Simulation summary

Calculations on the pre-reaction complex of the gas-phase protolysis Sc(CH3O)Br2 + CH3OH → Sc(CH3O)2Br + HBr (in the singlet electronic state) with ωB97X-D3(BJ) yield a Sc-Br bond length (bond that breaks during the reaction) of 2.49 angstrom, a Sc-Br MBO (bond broken on reaction) of 0.91, a H-O bond length (bond that breaks during the reaction) of 0.97 angstrom, a H-O MBO (bond broken on reaction) of 0.93, a Sc–O separation for the bond created by the reaction of 2.17 angstrom and a bond order (Mayer) of the Sc–O bond formed on going from reactants to products of 0.32.